Computed values

crystal & space group & observed & theory & remark & energy of formation [eV/atom] \\
\hline
K3CrF6 & Fm-3m & K3CrF6 (phase not stated): formation enthalpy = -2977 kJ/mol & PBE+U & - & -3.1 \\
MoLa₂O₆ & P3̄1m & - & PBEsol & - & -2.7 \\
MoTiN & C2 & - & PET-OMat-S (machine-learned potential) & - & -0.9 \\
VS2 & Pnnm & - & AM05 & doubtful: it includes the strain energy of another functional's geometry & -0.9 \\
ordered InP₀.₈₇₅As₀.₁₂₅ & Cm & - & r2SCAN & - & -0.4 \\
PbSnSi₃Ge₅ & P1 & - & PET-OMat-S (machine-learned potential) & - & 0.1 \\
LuYO₃ & R32 & - & r²SCAN+rVV10 & doubtful: it includes the strain energy of another functional's geometry & -3.9 \\
NiP₂TiSe₆ & C2 & - & rev-vdW-DF2 & - & -0.3 \\
Ru2PtNi & P3m1 & - & SevenNet-0 (machine-learned potential) & - & 0.1 \\
Ni₂PtFe₉ & P4/mmm & - & PBEsol & - & 0.0 \\
Mg4ReGa & F-43m & - & AM05 & - & 0.7 \\
ordered W₀.₅Mo₀.₅N & Pmm2 & - & PBE & doubtful: it includes the strain energy of another functional's geometry & -0.2 \\
Y2In3AlN6 & Amm2 & - & MS2 & doubtful: it includes the strain energy of another functional's geometry & -0.6 \\
TaTiN2 & Imm2 & - & r2SCAN & doubtful: it includes the strain energy of another functional's geometry & -1.5 \\
manganese(II) selenate (MnSeO₄) & Pnma & - & PBE+U & - & -1.5 \\
Mo2PtNiSi4 & Pm & - & PBEsol & - & -0.4 \\
BaSrZr2O6 & Fm-3m & - & PBE & - & -3.4 \\
NaLaHf2O6 & I-42m & - & r2SCAN & - & -3.6 \\
Co₂CaPAs & I4mm & - & MACE-MPA-0 (machine-learned potential) & doubtful: it relaxed to a cell whose proportions differ from the given one's by over 8% & -0.7 \\
NiPtTe₂ & R3m & - & r²SCAN+rVV10 & doubtful: it includes the strain energy of another functional's geometry & -0.2 \\
Ni₆GdAs₄ & P6̄m2 & - & PBE+U & - & -0.5 \\
VW₂Si₆ & Fmmm & - & SevenNet-0 (machine-learned potential) & - & -0.4 \\
In₄Cu₇Co & P3̄m1 & - & PBEsol & - & 0.1 \\
GeSb₂SeTe₃ & R3m & - & r2SCAN & doubtful: it includes the strain energy of another functional's geometry & -0.1 \\